MgLi$_3$ in Pm$\bar{3}$m, cubic, Pb incorporated on the Li sublattice, substitution level 1/24
functional: DFT (LDA)
density of states within about 0.4 eV of the Fermi level: 0.420 states/eV per atom

Tl2ZrF6 in P-3m1, Cd substituting for Tl, 1 in 6
functional: DFT-HSE06
calculated widest gap near the Fermi level: 3.010 eV
calculated gap between filled and empty levels: 1.800 eV
net spin moment of the cell: 1 μB
largest spin moment on one atom: 0.386 μB

Li$_6$Be$_3$Si$_2$Ge in Imm2, orthorhombic
functional: DFT-r2SCAN
formation energy: -0.2 eV/atom

Ca$_2$ScPt$_4$Si$_3$ in C222, orthorhombic, neutral missing Ca atom, 30-atom host supercell
functional: DFT-PBEsol
remark: doubtful: the average over energy may be far from the value at the Fermi level itself, and can even change the other way
density of states within about 0.4 eV of the Fermi level: 0.554 states/eV per atom

Ti$_4$RhAg in P4/mmm, tetragonal
functional: SevenNet-0 (machine-learned potential)
shear modulus (Hill average): 29.41 GPa
Young's modulus (Hill average): 82.09 GPa
elastic constant C11: 170.4 GPa
elastic constant C12: 118.7 GPa
elastic constant C13: 115.6 GPa
elastic constant C33: 146.5 GPa

Cs$_2$KNiF$_6$ in Fm$\bar{3}$m, cubic, Ba incorporated on the Cs sublattice, substitution level 1/8
functional: r2SCAN+rVV10
substitution energy: -4.0 eV

Ti3FeS6 in P-31c
functional: DFT-r2SCAN
lattice constant a: 6.010 Å
lattice constant c: 11.49 Å

In$_2$PBi in I$\bar{4}$2d, tetragonal, neutral missing In atom, 32-atom host supercell
functional: DFT-r2SCAN
mean outward shift of the defect site's first shell of neighbours: -0.318 Å
largest shift of a host atom: 0.640 Å

BaSrAu$_4$(11$\bar{2}$0) slab in P6/mmm, hexagonal, slab thickness = 9.5 Å
functional: DFT-PBEsol
density of states within about 0.2 eV of the Fermi level: 0.389 states/eV per atom

Cs2Cd2SPo2 in C2/m, (010) surface, 4.7 Å film
functional: DFT-r2SCAN
electron affinity: 2.5 eV

MnFe$_4$Ni in P$\bar{1}$, triclinic, neutral missing Fe atom (next to 9 Fe, 1 Mn and 2 Ni), 36-atom host supercell, chemical potentials taken from the elemental phases
functional: DFT-r2SCAN
remark: doubtful: it includes the strain energy of another functional's geometry
formation energy: 0.7 eV

Cu$_2$ZnGeTe$_4$ in I$\bar{4}$, tetragonal, Nb incorporated on the Ge sublattice, substitution level 1/4
functional: DFT-HSE06
remark: doubtful: it includes the strain energy of another functional's geometry
substitution energy: 0.5 eV